Calculated properties

| crystal | symmetry | expt. | theory | result |
|---|---|---|---|---|
| CuPt-type In0.5Ga0.5P | - | band gap 1.85 eV (CuPt-ordered, 298 K, ordered alloy, smallest gap observed) | r²SCAN+rVV10 | calculated Eg^dir 1.11 eV |
| NaAlTe2 | I4/mcm, #140 | - | r²SCAN | calculated Eg^dir 1.78 eV |
| Pb2GeTeSe2 | P3m1, #156 | - | HSE | calculated Eg^dir 0.89 eV; calculated fundamental gap including spin–orbit effects 0.49 eV |
| CdBe2Se3 | Cc, #9 | - | HSE | calculated Eg^dir 3.32 eV; calculated fundamental gap including spin–orbit effects 3.21 eV |
| Cu2CdGeTe3S | Cm, #8 | - | HSE | calculated Eg^dir 0.84 eV; mass per unit volume 5.70 g/cm3; energy relative to competing phases 24 meV per atom |
| SrMg5P4 | P-3m1, #164 | - | HSE | calculated Eg^dir 2.68 eV; calculated fundamental gap including spin–orbit effects 1.88 eV |
| ordered CuIn0.5Al0.5Se2 | I-4, #82 | - | HSE | calculated Eg^dir 1.50 eV; mass per unit volume 5.19 g/cm3; energy relative to competing phases 3 meV per atom |
| Cu2CdSiSeS3 | Cm, #8 | - | HSE | calculated Eg^dir 2.09 eV |
| C2H9P2O6N | P-1 | - | HSE | calculated Eg^dir 7.60 eV |
| wülfingite (zinc hydroxide) | - | - | HSE | calculated Eg^dir 4.93 eV |
| tin tungstate | Pnna, #52 | SnWO4 (β (cubic), P213): band gap 2.7 eV (direct, approximate) | HSE | calculated Eg^dir 2.15 eV |
| alumina | Cc, #9 | Al2O3 (hR10, R-3c): band gap 8.7 eV (ceramic, >99% purity) | HSE | calculated Eg^dir 5.77 eV |
| Hf3Pt4Sb4 | I-42m | - | r²SCAN | calculated Eg^dir 1.57 eV |
| ScVO3 | R-3, #148 | - | HSE | calculated Eg^dir 2.97 eV; mass per unit volume 4.40 g/cm3; energy relative to competing phases 48 meV per atom |
| ordered ZnSe0.25S0.75 | R3m, #160 | - | HSE | calculated Eg^dir 2.72 eV; calculated fundamental gap including spin–orbit effects 2.60 eV |
| Li4BaBi2 | R-3m, #166 | - | HSE | calculated Eg^dir 1.21 eV |
| C2H6PONSCl2 | P-1 | - | HSE | calculated Eg^dir 5.35 eV |
| arsenolite (arsenic trioxide) | - | band gap 4.0 eV (senarmontite type) | HSE | calculated Eg^dir 5.46 eV |
| ilmenite-type TiSnO3 | - | - | HSE06+D3 | calculated Eg^dir 2.21 eV; mass per unit volume 4.88 g/cm3; energy relative to competing phases 44 meV per atom |
| Ag2S3 | Fdd2, #43 | - | HSE | calculated Eg^dir 2.23 eV; mass per unit volume 4.04 g/cm3; energy relative to competing phases 59 meV per atom |
| alpha-FeC2O4·2H2O | - | - | HSE | calculated Eg^dir 2.76 eV |
| ZrGe2O6 | P-31m | - | HSE | calculated Eg^dir 5.50 eV; calculated fundamental gap including spin–orbit effects 5.32 eV |
| ordered GaSb0.25As0.75 | P-43m, #215 | GaSb0.25As0.75 (alloy, F-43m): band gap 1.08 eV (film, 300 K, photoemission) | r²SCAN | calculated Eg^dir 0.43 eV |
| Pb5Bi2S8 | Cmcm | - | HSE | calculated Eg^dir 0.96 eV; calculated fundamental gap including spin–orbit effects 0.37 eV |